Computed values

[PBEsol ΔSCF on r2SCAN+rVV10 geometries] silanol-terminated SiO2 (α-cristobalite, (101) face) with 4.9 single ≡Si–OH sites per nm², surface O atom (bonded to H and Si, and to Hf of the adsorbate; 0.1 Å above the adsorbate-free surface's top heavy atom) beside the adsorbed product of the step Ge-O-H* + Hf(NMe2)4 → Ge-O-Hf(NMe2)3* + HNMe2 (earlier: GeCl4 binds at O-H and loses Cl as HCl, then H2O replaces the grafted group's Cl with OH, releasing HCl (three times)), coverage 0.61 per nm² (remark: its lab check passed, but had no case like this; the product may have lower forms): O 1s core ionization energy (relative to the vacuum level of the surface with no adsorbate, calibrated using one experimental peak) = 538.81 eV, O 1s binding energy shift relative to the substrate peak = 0.86 eV
[PBEsol ΔSCF on r2SCAN+rVV10 geometries] bare CoSi2(111) slab whose topmost trilayer is Si–Co–Si, O atom (bonded to 2 Si of the surface; one of 2 alike) of reacted O2 (split into 2 × O (on Si)), coverage 0.91 per nm² (remark: its lab check passed, but had no case like this; other products may be lower): binding energy Eb of the oxygen 1s level with respect to the Fermi energy after calibration to one experimental line = 530.40 eV